Simulation summary

Sn2Hg3MgSe8 (C2, No. 5); PET-OMAD-S+D3(BJ) (machine-learned potential); B0 38 GPa